We ran HSE06+D3 on B4Se4Cl3F in Amm2, #38 and found that its frequency of the highest optical mode at Γ in the computed cell is 1329 cm⁻¹ and its ΔE_mix vs. Amm2 BSeF and Amm2 BSeCl is -2.665 meV per atom.